Calculated properties

Compound & Space group & Functional & K0 [GPa] \\
\hline
F1 K2 S2 V1 & P2/m & r²SCAN & 13 \\
Ge7 Ru3 & Im-3m & r²SCAN & 147 \\
Ta5 W1 & C2/m & r²SCAN & 217 \\
As1 S1 Se1 & C2/m & r2SCAN+D4 & 27 \\